First-principles data

compound, symmetry, method, remark, energy of mixing from Cd3S2Se and Cd3S2Te in the C2/c structure [meV/atom]
Cd6S4TeSe, C2, WC, doubtful: it includes the strain energy of another functional's geometry, 2.377